Calculated properties

MoScN2 (R-3m) / r2SCAN / bulk resistivity times mean free path along the axis where the product is largest: 115 ×10⁻¹⁶ Ω m²
Y6Se3S2 (R-3m) / r2SCAN+rVV10 / bulk resistivity times mean free path along the axis where the product is largest: 55.4 ×10⁻¹⁶ Ω m²
LaNiCuP2 (I-4m2) / r2SCAN / bulk resistivity times mean free path along the axis where the product is largest: 15.8 ×10⁻¹⁶ Ω m²
LaPd2Sn2 (C2/m) / r2SCAN / bulk resistivity times mean free path along the axis where the product is largest: 15.9 ×10⁻¹⁶ Ω m²
ordered AgGa0.5Al0.5 (R3m) / r2SCAN / bulk resistivity times mean free path along the axis where the product is largest: 12.5 ×10⁻¹⁶ Ω m²
Bi2NdLi3 (P-3m1) / r2SCAN / bulk resistivity times mean free path along the axis where the product is largest: 740 ×10⁻¹⁶ Ω m²
ScGaAl (Pnma) / r2SCAN / bulk resistivity times mean free path along the axis where the product is largest: 21.8 ×10⁻¹⁶ Ω m²
Zn7Au3Ag2 (P2/m) / r2SCAN / bulk resistivity times mean free path along the axis where the product is largest: 22.1 ×10⁻¹⁶ Ω m²
Sc4CSeS2 (P2/m) / r2SCAN / bulk resistivity times mean free path along the axis where the product is largest: 32.0 ×10⁻¹⁶ Ω m²
Sn3RhBa (I4mm) / r2SCAN / bulk resistivity times mean free path along the axis where the product is largest: 27.1 ×10⁻¹⁶ Ω m²
CuScLa2 (P4mm) / r2SCAN / bulk resistivity times mean free path along the axis where the product is largest: 56.3 ×10⁻¹⁶ Ω m²
Al5Ti2Y (I4/mmm) / r2SCAN / bulk resistivity times mean free path along the axis where the product is largest: 40.3 ×10⁻¹⁶ Ω m²